Simulation summary

We ran MACE-MPA-0 (machine-learned potential) on Ta substituting for Zr (TaZr) in tetragonal CoTi4Zr in P4/mmm (1 in 4) and found that its substitutional energy is 0.2 eV.